First-principles data

We ran DFT (PBEsol) on the (001) surface of InScO3 (C2/m) (13.1 Å film) and found that its conduction band minimum below the vacuum level is 3.75 eV.